DFT results

When a surface Cu atom (bonded to 9 Cu, and to Al of the adsorbate; 0.1 Å below the adsorbate-free surface's top heavy atom) beside intact adsorbed AlMeCl2 on clean Cu(111) surface (coverage 1.14 per nm²) is calculated with RPBE ΔSCF on r2SCAN+rVV10 geometries (remark: its lab check passed, but had no case like this), the binding energy of the Cu 2p3/2 photoemission line (zero at the Fermi level, calibrated using one measured line) is 932.95 eV and the Cu 2p3/2 CLS relative to the substrate component is 0.14 eV.